First-principles data

We ran r²SCAN + transition-state theory on O-site vacancy in 1:2 In:Zn amorphous oxide (cation atomic ratio) (156-atom cell, configuration 4) (remark: a learned potential made the glass; not checked against measurements) and found that its log10 of the defect's diffusivity in cm²/s (charge +2, at 100 °C) is -16.5, its log10 of the defect's diffusivity in cm²/s (charge +2, at 200 °C) is -13.5, its log10 of the defect's diffusivity in cm²/s (charge +2, at 300 °C) is -11.6 and its log10 of the defect's diffusivity in cm²/s (charge +2, at 400 °C) is -10.3.